HSE06 ΔSCF on r2SCAN+rVV10 geometries predicts that a surface Si atom (bonded to 3 Si, and to Si of the adsorbate; 0.1 Å above the adsorbate-free surface's top heavy atom) beside the adsorbed product of the step Si-H* + SiMe3(NMe2) → Si-SiMe3* + HNMe2 on H-terminated Si(100)-(2×1) (one H per dimer atom) (adsorption density 0.85 nm⁻²) (remark: its lab check passed, but had no case like this; the product may have lower forms) has a Si 2p3/2 binding energy (referenced to the vacuum level of the adsorbate-free surface, calibrated to one measured line) of 103.87 eV and a Si 2p3/2 BE shift from the substrate signal of -0.04 eV.